Simulation summary

TaMo (Cmmm) by rVV10 => density of states within about 0.2 eV of the Fermi level 0.757 states/eV per atom, mean Fermi velocity 6.268 10⁵ m/s
Bi2AuAlSe5 (P3m1) by DFT-PBEsol (remark: doubtful) => density of states within about 0.2 eV of the Fermi level 0.150 states/eV per atom
TiTaCo6 (P4/mmm), +3.6% uniaxial strain along [100], other dimensions held by DFT-PBE => density of states within about 0.2 eV of the Fermi level 1.089 states/eV per atom
A15 Ta3Au, ε_biax = +1.5% in the (110) plane by DFT-PBEsol => density of states within about 0.2 eV of the Fermi level 1.379 states/eV per atom, energy relative to the unstrained cell 6.998 meV/atom, mean in-plane stress, positive in tension 4.423 GPa
ZrSnSe4 (P-4m2) by DFT-PBEsol => density of states within about 0.2 eV of the Fermi level 0.211 states/eV per atom
Pd3AgCu2Sn2 (Pm), +1.6% biaxial strain in the (001) plane by DFT-PBE => density of states within about 0.2 eV of the Fermi level 0.396 states/eV per atom, energy relative to the unstrained cell 3.485 meV/atom, mean in-plane stress, positive in tension 2.139 GPa
Na2Cl3 (R-3c) by WC => density of states within about 0.2 eV of the Fermi level 0.762 states/eV per atom
D023 HfAl3, ε_biax = +2.25% in the (100) plane by LDA (VWN) => density of states within about 0.2 eV of the Fermi level 0.281 states/eV per atom
BaSrNb2O6 (Fm-3m) by WC => density of states within about 0.2 eV of the Fermi level 0.247 states/eV per atom
Sr2ZrFeO6 (Fm-3m) by DFT-PBE => density of states within about 0.2 eV of the Fermi level 0.364 states/eV per atom, spin polarisation near the Fermi level -99.98 %, largest spin moment on one atom 1.605 μB
Rh2NiCu (Cm), +0.75% [100] uniaxial strain by optB88-vdW => density of states within about 0.2 eV of the Fermi level 1.429 states/eV per atom, mean Fermi velocity 2.123 10⁵ m/s
CrSi2-type TaGe2, ε_biax = +2.25% in the (0001) plane by PW91 => density of states within about 0.2 eV of the Fermi level 0.371 states/eV per atom, energy relative to the unstrained cell 15.70 meV/atom, mean in-plane stress, positive in tension 6.335 GPa